Relaxed structures from a DFT study of these cases:
- an O vacancy with 2 N in place of 2 O beside it near the interface of amorphous SiO2 on amorphous InGaZnO4
- an O vacancy near the interface of amorphous SiO2 on amorphous InGaZnO4

They can include metastable forms and reference structures, such as a clean host or a free molecule. Learned potentials proposed many of the starting structures, and made any amorphous part.

A periodic cell (Ga20In20N2O147Si35Zn20, charge +2), relaxed in r2SCAN:
244
Lattice="11 0 0 0 11 0 0 0 26.3236" pbc="T T T"
O 6.82 4.569 0.042
Si 9.255 10.156 0.119
O 7.556 10.016 0.218
O 6.634 1.928 0.402
O 4.535 10.327 0.395
O 9.682 0.602 0.58
O 4.565 3.807 0.6
Zn 0.449 5.794 0.555
O 1.502 7.492 0.574
Ga 6.196 0.201 0.746
Zn 8.757 2.208 0.658
O 2.004 2.559 0.78
O 1.847 10.454 0.886
In 5.367 5.837 0.954
O 9.564 6.027 1.07
O 9.968 9.072 1.136
O 6.683 7.455 1.157
Ga 0.804 8.849 1.869
Zn 2.959 3.931 1.963
In 8.667 7.594 1.953
O 9.048 3.313 2.216
O 1.045 4.827 2.246
In 1.69 1.1 2.253
Zn 4.441 9.555 2.494
O 5.998 10.961 2.547
O 4.265 5.505 2.72
O 2.522 8.559 2.833
Ga 10.642 3.765 2.956
O 5.948 2.967 3.161
O 10.809 7.651 3.188
O 3.366 0.022 3.338
O 0.545 10.373 3.28
O 3.079 2.595 3.413
Zn 7.817 2.722 3.524
O 0.422 2.202 3.576
Zn 3.572 7.119 3.65
O 8.109 8.686 3.633
Ga 5.555 4.631 3.8
Zn 0.742 6.084 3.83
Zn 7.414 10.445 3.783
In 4.928 1.323 3.929
O 7.02 5.761 3.887
O 5.003 8.42 4.091
Ga 2.129 9.912 4.146
O 8.488 1.024 4.273
O 10.304 4.777 4.541
Zn 6.688 7.564 4.63
In 10.513 0.757 4.822
O 2.331 6.321 4.94
In 9.836 8.364 4.908
Ga 2.413 2.256 5.115
O 6.203 10.96 5.327
O 1.555 0.647 5.516
O 7.276 3.368 5.513
O 4.772 4.712 5.472
In 8.373 5.194 5.46
O 2.541 9.133 5.722
O 4.125 1.869 5.831
O 8.321 7.275 5.931
Zn 4.974 9.395 5.856
O 9.816 10.131 5.976
O 1.863 3.697 6.155
Ga 3.106 5.058 6.159
In 7.627 1.291 6.256
O 0.108 7.244 6.279
O 9.967 2.345 6.425
Zn 10.97 3.996 6.432
Ga 1.905 7.598 6.508
Ga 5.683 3.654 6.74
O 5.955 7.869 6.755
O 9.493 5.024 7.308
In 2.076 10.582 7.315
O 3.109 6.443 7.39
O 4.26 10.227 7.481
Ga 4.565 1.056 7.558
O 6.102 2.007 7.559
N 9.03 2.168 7.63
Ga 7.54 8.194 7.639
O 6.669 4.953 7.723
Zn 10.169 9.685 7.845
O 4.091 4.034 7.942
Zn 5.186 6.505 7.935
Ga 10.215 6.705 7.859
O 1.65 8.616 8.218
O 2.856 1.335 8.26
O 0.377 0.012 8.446
Ga 8.159 3.876 8.406
N 9.203 8.148 8.518
Ga 2.598 3.107 8.603
O 0.764 3.3 8.718
Zn 10.493 1.664 8.864
O 0.51 6.043 9.003
O 6.897 9.293 9.091
O 4.467 7.54 9.445
In 2.392 6.935 9.451
In 4.842 9.522 9.514
O 5.01 0.605 9.684
O 6.956 3.136 9.828
Zn 5.2 4.235 9.762
Ga 10.96 4.48 9.894
O 9.085 4.622 9.954
Zn 1.091 9.553 9.999
O 3.4 2.989 10.333
Ga 6.438 1.421 10.369
O 6.324 5.889 10.502
In 8.533 9.056 10.484
O 3.582 5.551 10.574
O 2.965 9.995 10.656
O 10.375 10.06 10.713
O 10.198 2.226 10.779
In 3.225 1.02 10.934
O 7.969 0.702 11.028
Ga 8.022 5.691 11.133
O 1.509 7.935 11.141
Ga 4.879 6.669 11.341
O 0.748 4.818 11.502
O 9.114 7.091 11.545
Ga 10.684 0.634 11.626
Zn 2.684 4.22 11.605
In 8.401 2.784 11.658
O 1.395 1.205 11.947
O 5.798 2.127 12.002
O 4.825 8.396 12.037
In 0.258 6.807 12.331
O 7.558 9.218 12.357
O 7.75 4.538 12.546
In 2.816 8.872 12.728
Zn 8 0.1 12.973
O 3.753 0.853 13.027
O 4.697 5.663 13.102
O 9.996 10.923 13.239
Si 5.278 1.359 13.366
Zn 0.603 4.028 13.356
O 2.311 6.884 13.437
Zn 8.556 7.864 13.381
O 2.544 4.238 13.53
Ga 5.862 9.106 13.467
O 10.431 8.288 13.597
O 6.137 10.981 13.59
O 8.388 2.015 13.675
O 10.384 5.487 13.714
In 6.177 4.203 13.898
O 1.381 10.054 13.858
In 1.867 1.193 14.012
O 10.989 2.413 14.046
Si 3.26 5.668 13.958
Si 10.787 9.77 14.102
O 6.877 7.828 14.43
O 5.369 2.466 14.508
O 4.172 9.176 14.497
Si 9.524 2.4 14.788
Si 9.816 5.359 15.229
O 9.145 3.888 15.341
O 6.422 5.36 15.496
O 3.522 5.72 15.541
O 8.765 6.56 15.514
O 10.224 9.902 15.609
Si 7.133 6.757 15.668
O 2.277 1.914 15.816
O 9.639 1.413 16.05
Si 4.118 9.651 16.079
O 0.113 5.453 16.165
O 5.38 10.629 16.282
O 2.775 10.458 16.488
Si 9.448 10.911 16.622
O 7.864 10.65 16.676
O 4.474 3.716 16.973
Si 3.68 5.109 17.041
Si 2.541 0.977 17.091
O 6.728 7.41 17.079
O 4.29 8.418 17.093
Si 6.479 0.174 17.326
O 6.343 1.789 17.428
O 2.189 4.918 17.665
Si 0.642 5.39 17.68
Si 4.99 2.539 17.94
Si 5.328 7.481 17.909
O 3.819 1.421 17.986
O 4.561 6.069 18.009
O 1.288 1.027 18.098
O 10.059 10.692 18.088
O 0.515 6.889 18.287
O 10.683 4.399 18.524
O 6.296 10.581 18.823
Si 10.998 0.666 18.974
O 10.091 1.964 19.304
O 5.292 3.15 19.413
O 5.741 8.074 19.364
O 2.499 7.971 19.663
Si 10.372 3.463 19.805
Si 1.019 7.309 19.754
Si 5.739 9.596 19.966
O 4.186 9.872 20.349
O 0.45 10.968 20.345
O 3.096 4.173 20.458
O 0.037 8.373 20.476
Si 4.664 3.897 20.683
O 9.108 4.015 20.679
O 1.109 5.972 20.651
O 0.67 3.408 20.766
Si 3.221 8.713 20.916
O 5.335 5.353 20.957
Si 1.706 4.567 21.154
Si 0.543 9.686 21.302
O 6.542 9.772 21.354
O 3.987 7.584 21.799
O 2.064 9.415 21.799
O 4.856 3.008 22.021
Si 4.997 6.381 22.156
Si 8.76 3.954 22.256
O 7.444 3.069 22.541
O 6.41 7.024 22.573
O 10.679 9.944 22.623
O 1.879 4.716 22.75
O 5.944 0.872 22.939
O 8.517 5.439 22.917
O 8.849 8.096 22.882
Si 6.603 10.401 22.858
Si 6.009 2.472 23.009
O 10.068 3.402 23.033
O 8.186 10.643 23.142
Si 7.857 6.885 23.23
O 4.348 5.526 23.407
Si 9.344 9.562 23.399
Si 2.884 5.045 23.951
O 5.932 9.471 23.993
O 5.681 2.961 24.53
Si 10.486 3.426 24.594
O 0.645 2.328 24.848
O 2.344 6.333 24.805
O 2.888 3.682 24.851
O 7.642 6.904 24.86
O 9.653 9.576 24.986
O 10.844 4.916 25.194
O 2.753 9.11 25.183
O 2.898 0.923 25.259
O 9.056 3.177 25.366
Si 2.138 2.376 25.484
In 8.676 5.262 25.729
In 6.248 8.397 25.651
Si 2.713 7.58 25.773
Si 2.993 10.483 26.033
Si 5.862 3.254 26.102
O 4.278 7.332 26.258

A periodic cell (Ga20In20N2O147Si35Zn20, charge +3, net moment 1 μB), relaxed in r2SCAN:
244
Lattice="11 0 0 0 11 0 0 0 26.3236" pbc="T T T"
O 6.899 4.526 0.041
Si 9.365 10.078 0.085
O 7.663 9.963 0.203
O 4.652 10.252 0.33
O 6.74 1.872 0.42
Zn 8.897 2.09 0.436
O 9.833 0.514 0.545
Zn 0.493 5.743 0.518
O 4.663 3.729 0.623
O 1.571 7.427 0.565
Ga 6.288 0.13 0.741
O 2.095 2.48 0.762
In 5.426 5.79 0.95
O 1.991 10.371 0.876
O 9.604 5.987 1.01
O 10.067 8.998 1.111
O 6.678 7.458 1.153
In 8.691 7.564 1.846
Zn 3.014 3.852 1.944
Ga 0.893 8.748 1.864
O 9.169 3.224 2.001
In 1.829 0.997 2.222
O 1.081 4.718 2.198
Zn 4.526 9.448 2.514
O 6.054 10.869 2.543
O 4.247 5.44 2.68
O 2.647 8.461 2.831
Ga 10.715 3.597 2.858
Zn 7.83 2.525 3.075
O 5.993 2.848 3.185
O 10.894 7.55 3.172
O 0.672 10.264 3.223
O 3.466 10.924 3.386
O 0.515 2.066 3.511
O 3.171 2.522 3.45
O 8.158 8.618 3.556
Ga 5.513 4.523 3.743
O 6.983 5.63 3.73
Zn 3.603 7.015 3.742
Zn 0.757 5.938 3.76
Zn 7.493 10.374 3.767
In 5.004 1.219 4.004
O 8.584 0.993 4.075
O 5.058 8.345 4.196
Ga 2.22 9.793 4.154
O 10.282 4.574 4.462
Zn 6.746 7.458 4.508
In 10.613 0.549 4.689
In 9.82 8.146 4.877
O 2.273 6.186 4.954
Ga 2.449 2.156 5.122
In 8.351 5.069 5.295
O 6.349 -0.001 5.358
O 4.668 4.703 5.387
O 1.659 0.516 5.51
O 7.164 3.364 5.614
O 2.484 8.949 5.728
O 8.255 7.076 5.777
O 4.194 1.853 5.92
Zn 5.179 9.387 5.92
O 9.933 9.935 5.886
In 7.9 1.398 6.07
O 1.743 3.535 6.185
Ga 3.013 4.931 6.215
Zn 10.766 3.743 6.265
O 10.988 6.986 6.326
O 10.006 1.908 6.353
Ga 1.777 7.429 6.492
Ga 5.571 3.716 6.664
O 6.005 7.91 6.946
O 9.265 4.743 7.285
In 2.15 10.376 7.299
O 3.043 6.367 7.417
O 4.315 10.195 7.513
Ga 4.516 1.024 7.651
O 6.006 2.169 7.677
Zn 10.306 9.313 7.73
O 3.863 3.91 7.803
O 6.303 4.979 7.892
Ga 10.065 6.405 7.915
Ga 7.464 8.233 7.924
Zn 5.039 6.609 8.02
Zn 10.783 1.496 8.054
N 7.456 1.98 8.105
O 1.456 8.476 8.175
O 2.77 1.225 8.309
O 0.382 10.79 8.35
Ga 2.383 3.021 8.482
Ga 7.785 4.033 8.601
N 9.165 7.975 8.57
O 0.559 3.101 8.737
O 0.422 5.764 9.002
O 6.94 9.478 9.266
In 2.214 6.86 9.444
O 4.248 7.676 9.474
O 5.065 0.713 9.734
Zn 4.882 4.143 9.685
In 4.856 9.591 9.727
Ga 6.767 1.409 9.853
O 8.904 4.823 9.903
Ga 10.73 4.204 10.048
Zn 0.988 9.63 10.045
O 6.609 3.33 10.126
O 3.183 3.046 10.237
O 3.653 5.544 10.515
O 6.464 6.502 10.454
In 8.568 9.077 10.609
O 2.874 10.09 10.677
O 10.267 10.302 10.65
In 3.103 1.105 10.867
O 9.938 2.614 10.982
O 1.43 7.984 11.101
O 7.843 0.917 11.206
Ga 7.984 5.886 11.176
Ga 4.862 6.801 11.261
Ga 10.506 0.914 11.546
O 0.684 4.876 11.493
Zn 2.598 4.306 11.562
O 9.149 7.222 11.631
O 1.262 1.401 11.879
In 8.055 2.937 11.902
O 4.785 8.565 11.982
In 0.209 6.877 12.355
O 5.804 2.631 12.53
O 7.557 9.34 12.485
O 7.648 4.821 12.634
In 2.762 8.96 12.717
O 3.68 1.05 12.951
Zn 7.96 0.209 13.108
O 4.608 5.842 13.068
O 9.968 0.08 13.192
Zn 0.511 4.075 13.304
O 2.227 6.998 13.45
Si 5.15 1.452 13.497
O 2.49 4.34 13.487
Zn 8.539 7.941 13.511
Ga 5.824 9.189 13.468
O 6.032 0.108 13.592
O 10.421 8.426 13.591
O 10.346 5.56 13.731
O 1.357 10.193 13.795
O 8.307 2.102 13.863
In 5.997 4.391 13.882
Si 3.179 5.772 13.94
In 1.756 1.32 13.956
Si 10.758 9.923 14.051
O 10.942 2.523 14.163
O 6.765 7.87 14.445
O 4.127 9.257 14.473
O 5.188 2.563 14.698
Si 9.48 2.513 14.921
Si 9.792 5.471 15.251
O 9.127 4.013 15.441
O 6.388 5.394 15.54
O 3.512 5.743 15.511
O 8.712 6.675 15.457
O 10.231 10.069 15.569
O 2.406 1.922 15.741
Si 7.073 6.813 15.677
Si 4.091 9.68 16.077
O 9.611 1.533 16.183
O 0.084 5.622 16.179
O 5.366 10.65 16.272
O 2.755 10.471 16.518
Si 9.441 10.991 16.649
O 7.859 10.691 16.651
O 4.469 3.746 16.977
Si 3.66 5.136 17.023
Si 2.544 1.012 17.062
O 6.711 7.441 17.107
O 4.277 8.426 17.057
Si 6.47 0.192 17.32
O 6.32 1.807 17.4
O 2.165 4.922 17.617
Si 0.636 5.45 17.68
Si 4.983 2.565 17.948
Si 5.298 7.508 17.916
O 1.241 1.111 17.997
O 3.8 1.457 17.992
O 4.526 6.096 17.999
O 10.051 10.712 18.104
O 0.576 6.927 18.331
O 10.668 4.441 18.488
O 6.298 10.597 18.814
Si 0.015 0.704 18.952
O 10.099 1.989 19.308
O 5.329 3.167 19.409
O 5.705 8.102 19.367
O 2.563 8.005 19.708
Si 10.386 3.499 19.774
Si 1.086 7.337 19.797
Si 5.764 9.62 19.978
O 0.548 10.996 20.289
O 3.138 4.166 20.446
O 4.232 9.922 20.417
O 0.092 8.404 20.494
O 0.705 3.439 20.701
Si 4.707 3.917 20.684
O 9.135 4.065 20.66
O 1.182 6 20.696
O 5.353 5.386 20.938
Si 3.268 8.752 20.97
Si 1.75 4.565 21.145
Si 0.592 9.736 21.286
O 6.62 9.764 21.338
O 2.097 9.458 21.832
O 4.036 7.62 21.851
O 4.929 3.037 22.024
Si 8.821 3.953 22.24
Si 5.036 6.394 22.161
O 7.52 3.046 22.529
O 6.465 7.007 22.573
O 10.679 10.017 22.568
O 1.932 4.639 22.747
Si 6.637 10.385 22.85
O 5.988 0.862 22.891
O 8.91 8.077 22.852
Si 6.08 2.458 22.992
O 10.17 3.405 22.953
O 8.568 5.414 22.968
Si 7.912 6.879 23.232
O 8.206 10.613 23.202
O 4.394 5.511 23.398
Si 9.393 9.546 23.376
Si 2.941 4.996 23.938
O 5.931 9.461 23.969
O 5.775 2.905 24.535
Si 10.579 3.404 24.515
O 0.726 2.301 24.815
O 2.374 6.274 24.788
O 2.977 3.637 24.85
O 7.694 6.913 24.863
O 9.758 9.506 24.952
O 2.974 0.863 25.229
O 9.114 3.14 25.226
O 10.908 4.876 25.159
O 2.825 9.043 25.151
Si 2.22 2.321 25.458
In 6.247 8.377 25.622
In 8.733 5.217 25.654
Si 2.769 7.517 25.747
Si 3.098 10.417 25.99
Si 5.955 3.2 26.105
O 4.332 7.255 26.219

A periodic cell (Ga20In20N2O147Si35Zn20, charge +3, net moment 1 μB), relaxed in r2SCAN:
244
Lattice="11 0 0 0 11 0 0 0 26.3236" pbc="T T T"
O 6.91 4.475 0.036
Si 9.388 10.023 0.121
O 7.689 9.904 0.227
O 4.732 10.195 0.156
O 6.758 1.812 0.429
Zn 8.936 2.032 0.405
Zn 0.474 5.676 0.544
O 9.864 0.456 0.588
O 4.677 3.657 0.611
O 1.571 7.364 0.564
Ga 6.297 0.065 0.735
O 2.102 2.405 0.725
O 2.08 10.3 0.852
In 5.421 5.725 0.956
O 9.574 5.936 0.974
O 10.073 8.924 1.136
O 6.595 7.445 1.173
In 8.624 7.513 1.759
Zn 3.016 3.768 1.922
Ga 0.912 8.626 1.893
O 9.192 3.144 1.991
In 1.848 0.897 2.183
O 1.089 4.625 2.191
O 6.025 10.721 2.525
O 4.268 5.333 2.699
Zn 4.579 9.294 2.662
Ga 10.746 3.478 2.849
O 2.732 8.355 2.857
Zn 7.852 2.392 3.029
O 6.019 2.719 3.217
O 10.99 7.417 3.161
O 0.697 10.143 3.188
O 3.161 2.437 3.414
O 3.469 10.829 3.374
O 0.533 1.939 3.504
O 8.17 8.501 3.521
O 6.999 5.484 3.69
Ga 5.517 4.395 3.764
Zn 0.795 5.798 3.816
Zn 3.653 6.901 3.79
Zn 7.492 10.249 3.751
O 8.548 0.867 4.045
In 4.996 1.1 3.993
Ga 2.229 9.711 4.165
O 5.119 8.192 4.353
O 10.348 4.399 4.479
Zn 6.812 7.311 4.503
In 10.57 0.43 4.67
In 9.848 8.016 4.806
O 2.345 6.034 4.982
Ga 2.406 2.044 5.068
In 8.406 4.909 5.216
O 4.737 4.531 5.44
O 6.362 10.843 5.35
O 1.625 0.4 5.471
O 7.214 3.253 5.67
O 8.327 6.898 5.701
O 2.523 8.87 5.731
O 4.132 1.704 5.849
O 9.985 9.773 5.84
In 7.792 1.288 6.091
Zn 5.333 9.241 6.099
O 1.744 3.387 6.247
Ga 3.07 4.78 6.239
O 0.06 6.855 6.21
O 9.888 1.693 6.328
Zn 10.741 3.475 6.316
Ga 1.829 7.339 6.462
Ga 5.643 3.519 6.752
O 9.316 4.62 7.225
O 6.132 7.851 7.257
In 2.095 10.333 7.284
O 3.075 6.258 7.44
Ga 4.495 0.977 7.58
O 6.141 1.812 7.601
O 4.306 10.132 7.568
Ga 10.135 6.244 7.736
Zn 10.282 9.238 7.688
O 3.879 3.73 7.777
O 6.336 4.833 7.933
Zn 4.967 6.529 7.958
O 1.418 8.407 8.098
O 2.765 1.135 8.318
Zn 10.268 1.377 8.338
N 9.136 7.788 8.297
O 0.296 10.746 8.334
Ga 2.267 2.908 8.398
Ga 7.93 3.997 8.614
N 8.462 2.059 8.712
Ga 7.274 7.951 8.668
O 0.457 2.969 8.781
O 0.492 5.7 8.877
In 2.191 6.889 9.433
O 4.208 7.774 9.494
O 6.987 9.574 9.526
Ga 6.816 1.477 9.643
Zn 4.851 4.067 9.604
O 5.072 0.782 9.822
In 4.792 9.711 9.762
O 8.961 4.982 9.869
Ga 10.756 4.244 10.009
O 6.599 3.336 10.088
Zn 0.935 9.765 10.05
O 3.084 3.11 10.168
O 6.613 6.809 10.21
O 3.794 5.57 10.448
O 10.306 10.608 10.719
O 2.817 10.195 10.768
In 3.122 1.213 10.896
O 1.381 8.081 11.028
In 8.429 9.822 11.008
Ga 8.077 6.093 11.099
Ga 4.909 6.937 11.143
O 9.919 2.843 11.223
O 7.723 0.928 11.255
O 0.705 5.049 11.409
Zn 2.62 4.41 11.497
O 9.1 7.531 11.587
Ga 10.555 1.163 11.709
In 7.919 3.03 11.853
O 1.3 1.648 11.957
O 4.855 8.673 11.987
In 0.165 7.03 12.319
O 5.774 2.767 12.546
O 7.528 5.005 12.464
In 2.767 9.07 12.71
O 7.599 9.573 12.877
O 3.659 1.179 12.981
O 4.584 5.979 13.001
Zn 0.432 4.147 13.133
O 9.948 0.23 13.275
Zn 7.908 0.467 13.443
O 2.454 4.457 13.416
O 2.21 7.12 13.422
Si 5.107 1.615 13.536
Zn 8.549 8.008 13.59
O 10.44 8.56 13.611
Ga 5.798 9.304 13.567
O 5.966 0.274 13.723
O 10.309 5.675 13.676
In 5.96 4.566 13.829
O 1.365 10.344 13.779
O 8.293 2.337 13.895
Si 3.158 5.873 13.882
In 1.781 1.482 14.018
Si 10.781 10.054 14.082
O 10.951 2.682 14.195
O 6.652 7.837 14.415
O 4.092 9.344 14.492
O 5.107 2.767 14.698
Si 9.496 2.683 14.955
Si 9.816 5.619 15.223
O 3.548 5.777 15.447
O 8.704 6.813 15.409
O 9.17 4.171 15.502
O 6.467 5.388 15.553
O 10.299 10.188 15.615
Si 7.049 6.856 15.665
O 2.374 2.012 15.834
O 0.1 5.817 16.149
Si 4.058 9.731 16.108
O 9.6 1.65 16.179
O 5.367 10.646 16.315
O 2.74 10.543 16.552
O 7.87 10.78 16.569
Si 9.451 0.106 16.651
O 4.463 3.778 16.972
Si 3.658 5.171 16.972
Si 2.531 1.072 17.13
O 6.682 7.498 17.084
O 4.223 8.452 17.055
Si 6.491 0.227 17.312
O 6.315 1.838 17.378
O 2.153 4.968 17.542
Si 0.647 5.555 17.644
Si 4.994 2.607 17.949
Si 5.271 7.547 17.902
O 3.808 1.503 18.035
O 4.515 6.127 17.963
O 1.241 1.143 18.083
O 9.995 10.826 18.129
O 0.657 7.014 18.33
O 10.651 4.562 18.448
O 6.389 10.618 18.805
Si 10.969 0.79 19.001
O 10.067 2.104 19.285
O 5.704 8.136 19.346
O 5.383 3.214 19.394
Si 10.368 3.616 19.739
O 2.643 8.094 19.708
Si 1.178 7.401 19.796
Si 5.837 9.645 19.97
O 0.438 0.075 20.358
O 3.151 4.106 20.413
O 4.325 9.989 20.445
O 0.169 8.448 20.499
O 0.694 3.523 20.645
Si 4.726 3.928 20.676
O 9.143 4.182 20.664
O 1.305 6.056 20.675
O 5.302 5.426 20.919
Si 3.332 8.835 20.983
Si 1.789 4.585 21.112
Si 0.619 9.787 21.308
O 6.727 9.75 21.309
O 2.153 9.58 21.801
O 4.062 7.683 21.876
O 4.971 3.048 22.012
Si 8.841 3.98 22.241
Si 5.027 6.419 22.164
O 7.55 3.052 22.496
O 6.483 6.976 22.56
O 10.741 9.967 22.629
O 1.952 4.615 22.714
O 6.045 0.847 22.835
Si 6.707 10.372 22.826
O 10.192 3.407 22.925
O 8.92 8.06 22.885
Si 6.12 2.442 22.968
O 8.575 5.404 23.051
O 8.268 10.613 23.209
Si 7.902 6.883 23.274
O 4.386 5.52 23.389
Si 9.43 9.522 23.411
Si 2.944 4.961 23.924
O 6 9.422 23.913
O 5.819 2.855 24.522
Si 10.591 3.358 24.492
O 0.739 2.252 24.77
O 2.989 3.588 24.817
O 2.347 6.219 24.778
O 7.656 6.911 24.898
O 9.787 9.47 24.984
O 2.833 8.974 25.114
O 2.979 0.807 25.173
O 9.121 3.073 25.186
O 10.912 4.817 25.165
Si 2.232 2.263 25.42
In 8.728 5.165 25.602
In 6.163 8.375 25.623
Si 2.756 7.458 25.735
Si 3.141 10.36 25.932
Si 5.978 3.14 26.099
O 4.316 7.174 26.198

A periodic cell (Ga20In20N2O147Si35Zn20, charge +4), relaxed in r2SCAN:
244
Lattice="11 0 0 0 11 0 0 0 26.3236" pbc="T T T"
O 6.904 4.525 0.03
Si 9.359 10.073 0.09
O 7.66 9.962 0.206
O 4.664 10.243 0.318
O 6.754 1.873 0.432
Zn 8.914 2.09 0.431
Zn 0.492 5.741 0.518
O 9.831 0.507 0.559
O 4.674 3.721 0.631
O 1.567 7.425 0.56
Ga 6.29 0.132 0.745
O 2.103 2.478 0.763
In 5.424 5.786 0.942
O 2.001 10.367 0.876
O 9.598 5.979 0.998
O 10.062 8.991 1.113
O 6.667 7.459 1.159
In 8.681 7.555 1.839
Zn 3.018 3.847 1.944
Ga 0.895 8.742 1.859
O 9.181 3.223 1.996
In 1.84 0.991 2.221
O 1.084 4.715 2.197
Zn 4.531 9.438 2.518
O 6.053 10.864 2.547
O 4.248 5.436 2.677
O 2.656 8.451 2.827
Ga 10.727 3.59 2.861
Zn 7.831 2.514 3.049
O 6.002 2.843 3.201
O 10.898 7.541 3.168
O 0.677 10.255 3.22
O 3.469 10.916 3.393
O 0.522 2.058 3.511
O 3.178 2.518 3.456
O 8.158 8.609 3.554
Ga 5.511 4.521 3.738
O 6.984 5.625 3.727
Zn 3.608 7.007 3.744
Zn 0.766 5.935 3.756
Zn 7.499 10.368 3.761
In 5.005 1.212 4.007
O 8.591 0.99 4.058
Ga 2.224 9.778 4.149
O 5.063 8.339 4.208
O 10.289 4.561 4.469
Zn 6.751 7.452 4.511
In 10.617 0.539 4.681
In 9.824 8.139 4.869
O 2.274 6.18 4.958
Ga 2.452 2.149 5.125
In 8.358 5.061 5.28
O 4.67 4.7 5.385
O 6.366 10.997 5.364
O 1.654 0.515 5.515
O 7.171 3.365 5.633
O 2.478 8.942 5.727
O 8.261 7.064 5.77
O 4.2 1.845 5.928
Zn 5.187 9.382 5.926
O 9.928 9.93 5.879
In 7.904 1.4 6.05
O 1.743 3.525 6.194
Ga 3.013 4.924 6.214
Zn 10.768 3.733 6.272
O 10.985 6.986 6.33
O 9.992 1.898 6.361
Ga 1.778 7.421 6.495
Ga 5.565 3.711 6.662
O 6.013 7.909 6.963
O 9.255 4.741 7.292
In 2.148 10.368 7.294
O 3.042 6.356 7.422
O 4.315 10.186 7.514
Ga 4.507 1.014 7.66
O 6.024 2.142 7.652
Zn 10.301 9.307 7.716
O 3.867 3.892 7.799
O 6.285 4.967 7.908
Ga 10.065 6.408 7.916
Zn 5.031 6.61 8.025
Ga 7.456 8.239 7.958
Zn 10.783 1.488 8.06
N 7.426 1.984 8.114
O 1.46 8.47 8.178
O 2.76 1.215 8.312
O 0.375 10.778 8.347
Ga 2.377 3.014 8.478
Ga 7.8 4.066 8.587
N 9.166 7.978 8.575
O 0.55 3.098 8.736
O 0.418 5.761 9
O 6.941 9.48 9.302
In 2.212 6.851 9.448
O 4.243 7.671 9.484
O 5.062 0.708 9.72
Zn 4.886 4.141 9.678
In 4.845 9.583 9.737
Ga 6.766 1.375 9.873
O 8.899 4.835 9.916
Ga 10.725 4.207 10.048
Zn 0.995 9.628 10.031
O 6.628 3.301 10.098
O 3.185 3.045 10.228
O 3.654 5.536 10.513
O 6.453 6.479 10.459
In 8.585 9.094 10.625
O 2.872 10.093 10.685
O 10.287 10.307 10.661
In 3.112 1.11 10.873
O 9.926 2.616 10.989
O 1.42 7.986 11.096
O 7.876 0.882 11.198
Ga 7.97 5.881 11.202
Ga 4.86 6.788 11.281
O 0.682 4.879 11.489
Ga 10.512 0.923 11.552
Zn 2.597 4.3 11.559
O 9.124 7.234 11.653
O 1.264 1.422 11.878
In 8.037 2.933 11.902
O 4.795 8.568 11.986
O 5.839 2.591 12.442
In 0.207 6.881 12.356
O 7.587 9.37 12.524
O 7.627 4.809 12.653
In 2.758 8.964 12.71
O 3.691 1.055 12.942
Zn 7.96 0.223 13.138
O 4.603 5.826 13.068
O 9.961 0.083 13.196
Zn 0.504 4.07 13.292
O 2.227 7.001 13.439
Si 5.165 1.497 13.491
O 2.48 4.338 13.485
Zn 8.54 7.936 13.541
Ga 5.805 9.215 13.479
O 6.037 0.122 13.588
O 10.424 8.433 13.593
O 10.343 5.558 13.723
O 1.357 10.211 13.788
In 1.788 1.335 13.947
O 8.312 2.083 13.87
In 5.949 4.304 13.887
Si 3.173 5.77 13.935
Si 10.763 9.93 14.055
O 10.949 2.517 14.163
O 6.74 7.875 14.425
O 4.116 9.275 14.474
O 5.125 2.538 14.725
Si 9.492 2.507 14.926
Si 9.775 5.471 15.236
O 9.12 4.007 15.427
O 8.681 6.673 15.411
O 6.362 5.379 15.505
O 3.493 5.748 15.509
Si 7.038 6.798 15.645
O 10.241 10.073 15.574
O 2.35 1.96 15.77
Si 4.09 9.701 16.075
O 9.628 1.537 16.193
O 0.047 5.646 16.184
O 5.375 10.651 16.275
O 2.756 10.509 16.5
O 7.869 10.699 16.644
Si 9.451 10.994 16.654
O 4.486 3.784 17.003
Si 3.633 5.149 17.022
Si 2.542 1.03 17.079
O 6.677 7.423 17.077
O 4.258 8.449 17.06
Si 6.481 0.202 17.316
O 6.336 1.817 17.401
O 2.138 4.911 17.601
Si 0.615 5.464 17.679
Si 5.007 2.584 17.947
Si 5.278 7.52 17.909
O 1.256 1.119 18.037
O 3.812 1.485 17.974
O 4.479 6.123 18.005
O 10.061 10.72 18.109
O 0.588 6.941 18.331
O 10.642 4.464 18.491
O 6.313 10.608 18.81
Si 0.002 0.719 18.971
O 10.088 2.009 19.301
O 5.344 3.166 19.416
O 5.713 8.111 19.351
O 2.576 8.022 19.706
Si 10.371 3.52 19.777
Si 1.102 7.347 19.796
Si 5.777 9.626 19.969
O 0.527 0.019 20.313
O 3.135 4.146 20.434
O 4.248 9.934 20.412
O 0.108 8.415 20.494
O 0.695 3.454 20.694
Si 4.706 3.917 20.686
O 9.124 4.081 20.67
O 1.205 6.009 20.692
O 5.337 5.394 20.93
Si 3.281 8.767 20.97
Si 1.755 4.565 21.139
Si 0.6 9.744 21.294
O 6.635 9.76 21.329
O 2.111 9.484 21.827
O 4.044 7.636 21.853
O 4.931 3.044 22.029
Si 8.819 3.957 22.25
Si 5.035 6.401 22.158
O 7.521 3.049 22.538
O 6.472 7.003 22.56
O 10.692 10.012 22.582
O 1.94 4.632 22.741
Si 6.647 10.388 22.837
O 5.992 0.861 22.876
O 8.915 8.076 22.852
Si 6.08 2.456 22.993
O 10.173 3.403 22.951
O 8.57 5.411 23.001
Si 7.909 6.886 23.237
O 8.216 10.616 23.194
O 4.396 5.519 23.396
Si 9.398 9.543 23.379
Si 2.945 4.995 23.934
O 5.947 9.459 23.957
O 5.776 2.887 24.54
Si 10.591 3.4 24.508
O 0.737 2.301 24.814
O 2.369 6.272 24.782
O 2.984 3.64 24.853
O 7.684 6.928 24.866
O 9.752 9.509 24.956
O 2.828 9.042 25.146
O 2.983 0.862 25.23
O 9.128 3.139 25.226
O 10.91 4.876 25.154
Si 2.232 2.32 25.458
In 8.73 5.223 25.629
In 6.231 8.383 25.627
Si 2.766 7.515 25.74
Si 3.104 10.414 25.985
Si 5.963 3.195 26.106
O 4.328 7.25 26.212
